{"compound": "K5CuP2", "space_group": "R-3m", "method": "r2SCAN+rVV10 shifted to the HSE06 gap", "n_o(589 nm)": 2.50, "refractive index along the c axis at 589 nm": 3.17}
{"compound": "Br6Cs2K3Tl", "space_group": "C2/m", "method": "r2SCAN shifted to the HSE06 gap + SOC", "RI at 589 nm (47° from the c axis)": 1.75, "n_b(589 nm)": 1.75, "n(589 nm) at 33° from the a axis": 1.77}
{"compound": "Cu2O7Sr2Y2", "space_group": "Ima2", "method": "r2SCAN shifted to the HSE06 gap", "refractive index n along [100] at λ = 589 nm": 1.96, "n_b(589 nm)": 2.36, "refractive index along the c axis at 589 nm": 2.35}
{"compound": "CdCl6Mn", "space_group": "R-3m", "method": "r2SCAN+U+rVV10 shifted to the HSE06 gap", "n_o(589 nm)": 2.12, "refractive index along the c axis at 589 nm": 2.07}
{"compound": "Cs2F5NiOTl", "space_group": "I4mm", "method": "r2SCAN+U shifted to the HSE06 gap", "n_o(589 nm)": 1.69, "refractive index along the c axis at 589 nm": 1.84}
{"compound": "CsI4KNa2", "space_group": "P2/m", "method": "r2SCAN+rVV10 shifted to the HSE06 gap", "n_b(589 nm)": 1.82, "n(589 nm) at 4° from the a axis": 1.83, "refractive index n for 589 nm light polarised almost normal to the a–b plane": 1.84}
{"compound": "Pb2TeBr2", "space_group": "P-3m1", "method": "r2SCAN shifted to the HSE06 gap + SOC", "n_o(589 nm)": 3.95, "refractive index along the c axis at 589 nm": 3.62}
{"compound": "CsNi2S3", "space_group": "P-3m1", "method": "r2SCAN shifted to the HSE06 gap", "n_o(589 nm)": 3.55, "refractive index along the c axis at 589 nm": 2.68}
{"compound": "Ag3Ga2AlSe6", "space_group": "I-4", "method": "r2SCAN shifted to the HSE06 gap", "n_o(589 nm)": 2.94, "refractive index along the c axis at 589 nm": 2.80}
{"compound": "C4Li3Ni2O12", "space_group": "P1", "method": "r2SCAN+U shifted to the HSE06 gap", "n(589 nm) at 40° from the b axis": 1.53, "n(589 nm) at 30° from the a axis": 1.72, "RI at 589 nm (30° from the c axis)": 2.48}
{"compound": "LaNO2Ti", "space_group": "P1", "method": "r2SCAN shifted to the HSE06 gap", "refractive index n for 589 nm light polarised almost normal to the a–b plane": 2.86, "n(589 nm) at 25° from the a axis": 3.13, "n(589 nm) at 26° from the b axis": 3.24}
{"compound": "F5Fr2Tl", "space_group": "P4/mmm", "method": "r2SCAN shifted to the HSE06 gap", "n_o(589 nm)": 1.54, "refractive index along the c axis at 589 nm": 1.53}